Pt4AlSi [P4/mmm, no. 123]
functional: r2SCAN
per-atom electron population of the occupied Pt(5d) states: 9.0
E_F-referenced center of mass of the occupied Pt 5d partial DOS: -4.06 eV
per-atom electron population of the occupied Al(3p) states: 2.2
E_F-referenced center of mass of the occupied Al 3p partial DOS: -4.67 eV
per-atom electron population of the occupied Si(3p) states: 2.7
E_F-referenced center of mass of the occupied Si 3p partial DOS: -5.59 eV